At the r2SCAN+rVV10 level, RbTlSiSe3 (space group P1) shows a hole mass (harmonic mean over directions) of 1.281 m_e.